Computed values

Crystal & Symmetry & Case & Theory & Remark & ΔE$_f$ [eV] \\
\hline
ordered GaSe$_{0.5}$S$_{0.5}$ & Cm & neutral selenium vacancy (site 3 of 3), 36-atom host supercell, chemical potentials taken from the elemental phases & HSE06+D3(BJ) & doubtful: it includes the strain energy of another functional's geometry & 3.17 \\
Cd$_2$HgZn$_2$S$_5$ (cadmium mercury zinc sulfide) & Cm & neutral zinc vacancy (site 2 of 2), 30-atom host supercell, chemical potentials taken from the elemental phases & PBEsol+D3 & doubtful: it includes the strain energy of another functional's geometry & 4.15 \\
Ni$_6$ZnGa$_8$ intermetallic & R$\bar{3}$ & neutral gallium vacancy (6-fold site), 30-atom host supercell, chemical potentials taken from the elemental phases & LDA & doubtful: it includes the strain energy of another functional's geometry & 2.53 \\
Pt$_3$Pd$_4$Au intermetallic & C2/m & neutral palladium-on-gold antisite, 32-atom host supercell, chemical potentials taken from the elemental phases & HSE06 & doubtful: it includes the strain energy of another functional's geometry & 0.09 \\
Y2PdGa & Fm-3m & neutral Pd vacancy, 32-atom cell, from the pure elements & r2SCAN+SOC & - & 1.85 \\
Ag2HgSe2 & C2/m & neutral Hg interstitial, 35-atom cell, from the pure elements & PBEsol & - & 0.72 \\
Y2Sc2CSb2 & I4/mmm & neutral Sb-on-Y antisite, 35-atom cell, from the pure elements & r2SCAN+SOC & doubtful: it includes the strain energy of another functional's geometry & 3.38 \\
HfZr$_6$N$_7$ (hafnium zirconium nitride) & C2/m & neutral nitrogen vacancy (site 4 of 4), 28-atom host supercell, chemical potentials taken from the elemental phases & r2SCAN+D3(BJ)-ATM+SOC & doubtful: it includes the strain energy of another functional's geometry & 3.64 \\
LiTl$_2$GaF$_6$ (lithium thallium gallium fluoride) & P$\bar{3}$m1 & neutral lithium interstitial, 30-atom host supercell, chemical potentials taken from the elemental phases & LDA & doubtful: it includes the strain energy of another functional's geometry & -0.42 \\
KLuO$_2$ (potassium lutetium oxide) & P6$_3$/mmc & neutral potassium interstitial, 32-atom host supercell, chemical potentials taken from the elemental phases & r²SCAN & - & 6.18 \\
VNbCSn & P$\bar{3}$m1 & neutral carbon vacancy (next to 6 V), 32-atom host supercell, chemical potentials taken from the elemental phases & r²SCAN & doubtful & 2.22 \\
Sc$_4$ZrO (scandium zirconium oxide) & P$\bar{1}$ & neutral helium interstitial, 36-atom host supercell, chemical potentials taken from the elemental phases & r2SCAN+SOC & doubtful: it includes the strain energy of another functional's geometry & 2.04 \\
Ta$_3$W$_4$Mo$_2$ intermetallic & P$\bar{3}$m1 & neutral molybdenum vacancy, 36-atom host supercell, chemical potentials taken from the elemental phases & r2SCAN+rVV10+SOC & doubtful: it includes the strain energy of another functional's geometry & 5.49 \\
Ga$_5$InN$_5$As & Cm & neutral nitrogen vacancy (site 4 of 5), 36-atom host supercell, chemical potentials taken from the elemental phases & r2SCAN+D3(BJ)-ATM & - & 1.75 \\
ordered Hf$_{1.5}$Zr$_{0.5}$N & P$\bar{3}$m1 & neutral zirconium interstitial, 36-atom host supercell, chemical potentials taken from the elemental phases & PBEsol & - & 6.14 \\
Pd$_8$AgZn$_2$ intermetallic & C2/m & neutral hydrogen interstitial, 33-atom host supercell, chemical potentials taken from the elemental phases & HSE06 & doubtful: it includes the strain energy of another functional's geometry & -0.18 \\